Computed values

Within HSE, Cu on La's site in hexagonal La2O3 (P-3m1) (charge -1, spin 1/2, about Cs symmetry, nucleus: La with 7 O at 2.36 to 2.82 Å, 4.03 Å from the atom with the most spin, mean of 2 alike) (remark: hardly checked against measurements for such a metal; the isotropic part lacks core polarization) is found to have a smallest-magnitude principal value of the ¹³⁹La hyperfine tensor of 7.48 MHz, a principal ¹³⁹La hyperfine coupling of second-largest magnitude of 7.56 MHz and a ¹³⁹La A-tensor principal component (largest in magnitude) of 13.1 MHz.